When a single Co atom adsorbed at a close-packed step of Au(100) is calculated with transition-state theory on RPBE with r2SCAN+rVV10's prefactor (remark: the same calculation in r2SCAN+rVV10 missed its lab check on barriers), the rate per path of hopping on the terrace (25 °C) is 0.034 s⁻¹, the rate per path of hopping on the terrace (100 °C) is 24 s⁻¹, the rate per path of hopping on the terrace (250 °C) is 41000 s⁻¹ and the rate per path of hopping on the terrace (400 °C) is 2.5e+06 s⁻¹. We ran transition-state theory on r2SCAN+rVV10 on an isolated Al adatom at an In-alloyed A-type step edge on Al(111) (In in alternate edge sites) (remark: this method missed its lab check on barriers; the adatom is metastable, as it's lower once it enters or rearranges the surface; the added element's arrangement is assumed; only a scale, as the barrier is under 3 kT) and found that its rate per path of hopping on the terrace (25 °C) is 4e+11 s⁻¹, its rate per path of hopping on the terrace (100 °C) is 6.2e+11 s⁻¹, its rate per path of hopping on the terrace (250 °C) is 1e+12 s⁻¹ and its rate per path of hopping on the terrace (400 °C) is 1.3e+12 s⁻¹. We ran transition-state theory on r2SCAN+rVV10 on a single Al adatom at a close-packed step of Ir(100) (remark: this method missed its lab check on barriers) and found that its rate per path of hopping on the terrace (25 °C) is 1.7e-07 s⁻¹, its rate per path of hopping on the terrace (100 °C) is 0.0015 s⁻¹, its rate per path of hopping on the terrace (250 °C) is 48 s⁻¹ and its rate per path of hopping on the terrace (400 °C) is 15000 s⁻¹. When a single Ru adatom at a B step of stepped Ru(0001) (triangular microfacet, every third step-edge site being Ni) is calculated with transition-state theory on RPBE with PBEsol's prefactor (remark: the same calculation in r2SCAN+rVV10 missed its lab check on barriers; functionals disagree on its spin; the added element's arrangement is assumed), the rate per path of hopping on the terrace (25 °C) is 15 s⁻¹, the rate per path of hopping on the terrace (100 °C) is 2800 s⁻¹, the rate per path of hopping on the terrace (250 °C) is 1.1e+06 s⁻¹ and the rate per path of hopping on the terrace (400 °C) is 3.2e+07 s⁻¹. When a single Ni atom adsorbed at a close-packed step of Pt(100) is calculated with transition-state theory on RPBE with r2SCAN+rVV10's prefactor (remark: the same calculation in r2SCAN+rVV10 missed its lab check on barriers), the rate per path of hopping on the terrace (25 °C) is 0.0039 s⁻¹, the rate per path of hopping on the terrace (100 °C) is 4.1 s⁻¹, the rate per path of hopping on the terrace (250 °C) is 11000 s⁻¹ and the rate per path of hopping on the terrace (400 °C) is 910000 s⁻¹. We ran transition-state theory on r2SCAN+rVV10 with PBEsol's prefactor on an isolated Ti adatom at the A-type step (square microfacet) of Pd(111) (remark: this method missed its lab check on barriers; the adatom is metastable, as it's lower once it enters or rearranges the surface; the slab's magnetism may be an artefact; only a scale, as the barrier is under 3 kT) and found that its rate per path of hopping on the terrace (100 °C) is 2.4e+11 s⁻¹, its rate per path of hopping on the terrace (250 °C) is 5.5e+11 s⁻¹ and its rate per path of hopping on the terrace (400 °C) is 8.5e+11 s⁻¹. We ran transition-state theory on r2SCAN+rVV10 on an isolated Cu adatom at the A-type step (square microfacet) of Re(0001) (remark: this method missed its lab check on barriers) and found that its rate per path of hopping on the terrace (25 °C) is 2.2e+09 s⁻¹, its rate per path of hopping on the terrace (100 °C) is 9e+09 s⁻¹, its rate per path of hopping on the terrace (250 °C) is 4.4e+10 s⁻¹ and its rate per path of hopping on the terrace (400 °C) is 1.1e+11 s⁻¹.